With WC, we obtain for Ti$_4$Zr$_2$TaHfSi$_8$ [Cm, no. 8] (remark: doubtful: it includes the strain energy of another functional's geometry) an alloy formation enthalpy from the Pm parent compounds HfZrTi$_2$Si$_4$ and TaZrTi$_2$Si$_4$ of -1.123 meV/atom.